Computed values

| Formula | Symmetry | System | Theory | E_f [eV] |
|---|---|---|---|---|
| Al4ZnMgO8 | Cm | neutral O vacancy (site 4 of 8), 28-atom host supercell, chemical potentials taken from the elemental phases | PBE | 4.02 |
| Hf3SSe5 | P3m1 | neutral S vacancy, 63-atom host supercell, chemical potentials taken from the elemental phases | PET-OMat-S+D3(BJ) (machine-learned potential) | 3.74 |